First-principles data

crystal  symmetry  system  method  softest optical mode frequency at q = 0 (negative if unstable) [cm⁻¹]
Sn2Cu3Ni3  Pm, no. 6  -  MACE-MPA-0 (machine-learned potential)  93.15
ZrWSe4  P-6m2, no. 187  -  optB88-vdW  18.19
Sc2YN3  P-3m1, no. 164  uniaxial strain ε = +1.6% along [1-100]  GGA-PBEsol  148.8
TaTiSn2O6  P4/mmm, no. 123  -  MACE-MPA-0 (machine-learned potential)  -147.5
PdAg2Br4  P4/mmm, no. 123  at the lattice parameters of K2PdBr4  GGA-PBEsol  -86.76
InScO3  R-3c, no. 167  -  SevenNet-0 (machine-learned potential)  -138.7
CdHgI4  C2/m  -  PET-MAD-S 1.6+D3(BJ) (machine-learned potential)  31.68
Pb2CoReO6  I4/m  -  SevenNet-0 (machine-learned potential)  -82.02
PbHgTe2  P4/mmm, no. 123  -  PET-MAD-S 1.6 (machine-learned potential)  14.57
GaAl2AsSb2  Imm2  at 4.5 GPa  r²SCAN  62.83
ZnAlPS  R3m  -  PET-OMAD-S (machine-learned potential)  85.70
AlFeO3  R32, no. 155  at p = 4 GPa  PET-OMat-S (machine-learned potential)  200.2